Computed values

| Compound | Symmetry | Case | Functional | Calculated band gap [eV] |
|---|---|---|---|---|
| monoclinic InN$_{6}$Sc$_{4}$Y | No. 8 | uniaxially strained by -4.5% along [010], zero transverse strain | r²SCAN | 0.82 |